formula, symmetry, system, theory, remark, isotropic part of the ²⁹Si hyperfine tensor [MHz], anisotropic HF interaction constant b for ²⁹Si (defined by A∥ = a + 2b) [MHz]
diamond cubic silicon, -, "Sn–Fe defect pair (Sn_Si–Fe_i), charge +1, spin 3/2, about C2v symmetry, nucleus: Si with 4 Si at 2.35 to 2.36 Å, 4.55 Å from the atom with the most spin, mean of 2 alike", r2SCAN on HSE06 geometries, the isotropic part lacks core polarization, -3.44, -0.38
α-quartz SiO2, P3221, "C on Si's site next to Ga on Si's site, charge 0, spin 1/2, about C1 symmetry, nucleus: Si with 4 O at 1.60 to 1.66 Å, 1.66 Å from the atom with the most spin", r2SCAN on HSE06 geometries, the isotropic part lacks core polarization, 42.0, -0.78
4H-silicon carbide, P63mc, "Ta interstitial, 4H polytype, charge 0, spin 1/2, about C3v symmetry, nucleus: Si with 4 C at 1.87 to 1.89 Å, 3.68 Å from the atom with the most spin, mean of 3 alike", PBEsol on HSE06 geometries, the isotropic part lacks core polarization, -8.18, -0.92
beta-Si3N4, P63/m, "Cr on Si's site, charge -2, spin 2, about Cs symmetry, nucleus: Si with 4 N at 1.66 to 1.75 Å, 3.11 Å from the atom with the most spin, mean of 2 alike", PBEsol on HSE06 geometries, the isotropic part lacks core polarization, -11.1, -0.62